DFT results

Within r2SCAN+rVV10, the reaction Ga(C2H5)3(g) → Ga(C2H5)2* + C2H5* (dissociative adsorption; Ga(C2H5)2 goes to the Sb atom and C2H5 to the Ga atom) at two bonded surface atoms (bare Ga and bare Sb) on clean GaSb(110) (1.58 nm² cell) is found to have a Bader net atomic charge on the reacting Sb atom, transition state of -0.50 e and a Bader net atomic charge on the reacting C atom, transition state of -0.45 e.